Simulation summary

amorphous InGaZnO₄, O atom (bonded to 1 In, 1 Ga and 2 Zn; to 1 Ga and 2 Zn without the defect; 2.64 Å from the defect) at an O vacancy holding two H (charge 0; as two H on metals; the missing O was bonded to 3 In and 1 Zn; nearest metals Zn at 1.9 Å, In at 2.2 Å, In at 2.2 Å, In at 2.3 Å and Zn at 3.0 Å) by DFT (r2SCAN) (remark: such values missed their lab check; a learned potential made the glass) → C_Q (e²qQ/h) of ¹⁷O -1.52 MHz, quadrupolar asymmetry parameter η_Q 0.68